DFT results

formula & symmetry & theory & volumetric mass density [g/cc] & decomposition energy ΔE_d (compound minus competing phases) [meV/atom] & cohesive energy E_c [eV per atom] \\
\hline
Ba3Sn2P4 & P21/c & r2SCAN+rVV10 & 4.63 & -35 & 4.05 \\